DFT results

1. Cu3Pd (Pm-3m, no. 221), CTB on (111): DFT-r2SCAN (remark: rough) expansion normal to the fault -0.02 Å
2. (110) generalized stacking fault at u = 0.5b (b = 1/2[1-11]) in a bcc Mo0.917Nb0.083 random solid solution, in the absence of segregation: DFT-r2SCAN (remark: rough) expansion normal to the fault 0.18 Å
3. I2 stacking fault on (0001) in a random wurtzite Ga0.25Al0.75N alloy, in the absence of segregation: DFT-r2SCAN expansion normal to the fault 0.043 Å
4. indium phosphide (F-43m, no. 216), anti-phase boundary on the (110) plane, slid off the ideal structure parallel to the fault plane, biaxially compressed by 2% in that plane: DFT-r2SCAN expansion normal to the fault 0.004 Å
5. zinc oxide (P6_3mc, no. 186), (0001) ESF: DFT-r2SCAN expansion normal to the fault 0.037 Å, step in an electron's potential energy across the fault (going towards the cation face) -0.250 eV
6. cadmium selenide (F-43m, no. 216), hexagonal stacking band of 4 layers on (111), both boundaries taken together: DFT-r2SCAN expansion normal to the fault 0.004 Å, step in an electron's potential energy across the fault (going towards the cation face) 0.107 eV
7. ZnTe (F-43m), intrinsic stacking fault on (111), under 2% tensile biaxial strain in the plane: DFT-r2SCAN expansion normal to the fault 0.046 Å, step in an electron's potential energy across the fault (going towards the cation face) -0.009 eV
8. V (Im-3m), coherent twin boundary on (112), after sliding sideways from the ideal structure, under 2% tensile biaxial strain in the plane: DFT-r2SCAN (remark: rough) expansion normal to the fault 0.03 Å
9. gallium arsenide (F-43m, no. 216), intrinsic stacking fault (ISF) on (111): DFT-r2SCAN expansion normal to the fault 0.033 Å, step in an electron's potential energy across the fault (going towards the cation face) -0.001 eV
10. germanium (Fd-3m, no. 227), hexagonal stacking band of 4 layers on (111), both boundaries taken together: DFT-r2SCAN expansion normal to the fault 0.07 Å
11. Ir3Ta (Pm-3m, no. 221), CTB on (111): DFT-r2SCAN (remark: rough) expansion normal to the fault -0.02 Å
12. carbon (Fd-3m, no. 227), intrinsic stacking fault (ISF) on (111), 10×10²⁰ h⁺/cm³ in the valence band: DFT-r2SCAN expansion normal to the fault 0.056 Å
13. zinc selenide (F-43m, no. 216), CTB on (111), twin related by rotation about the plane normal, not by reflection: DFT-r2SCAN expansion normal to the fault 0.012 Å, step in an electron's potential energy across the fault (going towards the cation face) 0.006 eV
14. ISF on (111) in a chemically disordered fcc Ir0.25Rh0.75 alloy, in the absence of segregation: DFT-r2SCAN (remark: rough) expansion normal to the fault -0.01 Å
15. aluminum arsenide (F-43m, no. 216), anti-phase boundary on the (110) plane, with in-plane displacement from the ideal configuration, n-type, carrier density 10×10²⁰ cm⁻³: DFT-r2SCAN expansion normal to the fault 0.161 Å
16. beryllium telluride (F-43m, no. 216), three-layer twin on (111), both boundaries taken together: DFT-r2SCAN expansion normal to the fault 0.039 Å, step in an electron's potential energy across the fault (going towards the cation face) -0.043 eV
17. ruthenium (Fm-3m, no. 225), intrinsic stacking fault (ISF) on (111), 3% compressive strain normal to the plane, including the work done against the constant normal stress: DFT-r2SCAN (remark: rough) expansion normal to the fault -0.09 Å
18. Si (Fd-3m), coherent twin boundary on (111), under 3% tensile strain along the plane's normal, counting the work against that constant stress: DFT-r2SCAN expansion normal to the fault 0.011 Å
19. GSFE-curve midpoint (u/b = 0.5, b = 1/6[11-2]) on (111) in random fcc Al0.833Mg0.167, in the absence of segregation: DFT-r2SCAN (remark: rough) expansion normal to the fault 0.09 Å
20. GaP (F-43m), intrinsic stacking fault on (111), with 2×10²⁰ free electrons per cm³: DFT-r2SCAN expansion normal to the fault 0.03 Å
21. cadmium telluride (F-43m, no. 216), CTB on (111), rotation-type twin, biaxially compressed by 2% in the fault plane: DFT-r2SCAN expansion normal to the fault 0.007 Å, step in an electron's potential energy across the fault (going towards the cation face) 0.001 eV
22. silicon carbide (P6_3mc, no. 186), (6,2) 2SSF on (0001), 4H, Zhdanov sequence along the outward normal of the Si face: DFT-r2SCAN expansion normal to the fault -0.015 Å, step in an electron's potential energy across the fault (going towards the cation face) -0.258 eV
23. tungsten (Im-3m, no. 229), CTB on (112), ε∥ = −2% (biaxial, in-plane, tension positive): DFT-r2SCAN (remark: rough) expansion normal to the fault 0.10 Å
24. indium antimonide (F-43m, no. 216), anti-phase boundary on the (110) plane, translated parallel to the fault from the ideal position, compressed 3% perpendicular to it at constant stress, mechanical work included: DFT-r2SCAN expansion normal to the fault 0.026 Å